According to PBE+D3(BJ), PbZnO₂ (No. 129) (+2% (001) biaxial strain) has a lowest zone-centre optic mode frequency (negative when imaginary) of 29.50 cm⁻¹. At the DFT (PBE) level, cubic perovskite CsCdF₃ (No. 221) (shear strain of +3.6% between the [001] and [110] directions) shows a lowest zone-centre optic mode frequency (negative when imaginary) of 66.97 cm⁻¹, an ε∞ (isotropic average) of 2.612 and a directionally averaged long-wavelength refractive index of 1.616. At the DFT (PBEsol) level, HfZrO₄ (No. 115) (-1% (001) biaxial strain) shows a lowest zone-centre optic mode frequency (negative when imaginary) of 114.9 cm⁻¹. According to PET-MAD-S 1.6 (machine-learned potential), HfTiO4 (P21/c) (+2% uniaxial strain along [100]) has a lowest zone-centre optic mode frequency (negative when imaginary) of -153.6 cm⁻¹. At the DFT-LDA level, Mg₄HgTe₅ (No. 44) (remark: doubtful: the cell isn't fully relaxed) shows a lowest zone-centre optic mode frequency (negative when imaginary) of 23.73 cm⁻¹. At the PBE+D3(BJ)+U level, 2H-AuAlO₂ (No. 194) shows a lowest zone-centre optic mode frequency (negative when imaginary) of 56.99 cm⁻¹. At the PET-OMAD-S (machine-learned potential) level, a sheet of MoReS4 (-1.6% biaxial strain in its plane) shows a lowest zone-centre optic mode frequency (negative when imaginary) of 108.1 cm⁻¹. According to GFN1-xTB (tight binding), Ge₇Sn (No. 156) has a lowest zone-centre optic mode frequency (negative when imaginary) of 32.08 cm⁻¹. At the LCBOP (force field) level, lonsdaleite (C) shows a lowest zone-centre optic mode frequency (negative when imaginary) of 699.4 cm⁻¹. According to DFT (PBEsol), a two-dimensional structure of GeBi₂Te₄ has a lowest zone-centre optic mode frequency (negative when imaginary) of 31.66 cm⁻¹. According to MACE-MPA-0 (machine-learned potential), CoAuSi2 (Pmn21) has a lowest zone-centre optic mode frequency (negative when imaginary) of 46.44 cm⁻¹. According to PBE+D3(BJ), AgInCl4 (C2/m) (+1.5% biaxial strain in the (100) plane, other dimensions held) has a lowest zone-centre optic mode frequency (negative when imaginary) of 30.92 cm⁻¹, an ε∞ (isotropic average) of 3.541 and a directionally averaged long-wavelength refractive index of 1.882. At the DFT (PBE) level, Li₅NCl₂ (No. 166) shows a lowest zone-centre optic mode frequency (negative when imaginary) of 97.84 cm⁻¹. At the PET-MAD-S 1.6 (machine-learned potential) level, Cd₂SeTe (No. 115) ((001)-plane biaxial strain: +3%, cell clamped out of plane) shows a lowest zone-centre optic mode frequency (negative when imaginary) of 43.44 cm⁻¹. According to DFT (PBEsol), hexagonal La2O3 (P-3m1) (+4.5% shear strain between [1-100] and [11-20]) has a lowest zone-centre optic mode frequency (negative when imaginary) of 103.3 cm⁻¹. According to SevenNet-l3i5 (machine-learned potential), SnSi5C6 (P3m1) has a lowest zone-centre optic mode frequency (negative when imaginary) of 87.56 cm⁻¹. According to DFT (PBEsol), Mg4PbSiO8 (F-43m) has a lowest zone-centre optic mode frequency (negative when imaginary) of 123.9 cm⁻¹, an ε∞ (isotropic average) of 3.946, a directionally averaged long-wavelength refractive index of 1.986 and a ne − no of 0.000. According to DFT-LDA, Cd4Te3Se (P-43m) (-3% biaxial strain in the (111) plane) has a lowest zone-centre optic mode frequency (negative when imaginary) of 28.55 cm⁻¹. At the DFT (PBE) level, alpha-LiAlO2 (R-3m) (+2.4% biaxial strain in the (0001) plane) shows a lowest zone-centre optic mode frequency (negative when imaginary) of 206.4 cm⁻¹ and an ε∞ (isotropic average) of 3.148. According to DFT-LDA, beta-BiI (No. 12) has a lowest zone-centre optic mode frequency (negative when imaginary) of 23.02 cm⁻¹. At the r2SCAN meta-GGA level, perovskite KNiF₃ (+1.5% (001) biaxial strain) (remark: not the ground state) shows a lowest zone-centre optic mode frequency (negative when imaginary) of 121.2 cm⁻¹. According to DFT (PBEsol), B1 ScN (uniaxial strain ∥ [001]: +1.5%, transverse dimensions constant) has a lowest zone-centre optic mode frequency (negative when imaginary) of 252.9 cm⁻¹. According to GFN1-xTB (tight binding), alpha-Sn (No. 227) ([001] axis strained uniaxially by -1.6%) has a lowest zone-centre optic mode frequency (negative when imaginary) of 213.0 cm⁻¹. At the PET-OMAD-S+D3(BJ) (machine-learned potential) level, WMoSe4 (P-6m2) (+2.4% biaxial strain in the (0001) plane) shows a lowest zone-centre optic mode frequency (negative when imaginary) of 31.35 cm⁻¹. According to MACE-MPA-0 (machine-learned potential), HfZrGeSiSe₈ (No. 82) has a lowest zone-centre optic mode frequency (negative when imaginary) of 47.55 cm⁻¹. At the DFT (PBEsol) level, FeTeSe (No. 31) ([010] axis strained uniaxially by -1.5%) shows a lowest zone-centre optic mode frequency (negative when imaginary) of 124.3 cm⁻¹. At the SevenNet-l3i5+D3(BJ) (machine-learned potential) level, 3R-WS₂ (+2% (101̄0) biaxial strain) shows a lowest zone-centre optic mode frequency (negative when imaginary) of 240.6 cm⁻¹. According to PET-OMat-S (machine-learned potential), Ni3CoAl6 (P3m1) has a lowest zone-centre optic mode frequency (negative when imaginary) of 109.0 cm⁻¹. According to PET-OMat-S (machine-learned potential), Mn2SeTe (P-4m2) (on the lattice of Cd2SeTe) has a lowest zone-centre optic mode frequency (negative when imaginary) of 62.95 cm⁻¹. According to PET-MAD-S 1.6 (machine-learned potential), CdHgS2 (R3m) (+1% uniaxial strain along [11-20]) has a lowest zone-centre optic mode frequency (negative when imaginary) of 25.90 cm⁻¹. According to PET-MAD-S 1.6 (machine-learned potential), Pb₂CGe (No. 160) has a lowest zone-centre optic mode frequency (negative when imaginary) of 42.62 cm⁻¹. As measured, unstrained PbTiO3 (P4mm) has an electronic permittivity of 7 (300 K) and a refractive index of 2.668 (ceramic, at 633 nm). According to DFT (PBEsol), macedonite (PbTiO₃) (uniaxial strain ∥ [110]: +4.5%, transverse dimensions constant) has a lowest zone-centre optic mode frequency (negative when imaginary) of 70.54 cm⁻¹, an ε∞ (isotropic average) of 7.035 and a directionally averaged long-wavelength refractive index of 2.652.